Simulation summary

Ag2GeS3 (Cmc2_1, orthorhombic), vacancy-mediated Ag self-diffusion, ion charge: 1, path: the easiest
functional: r2SCAN on a learned potential's paths
migration barrier: 0.30 eV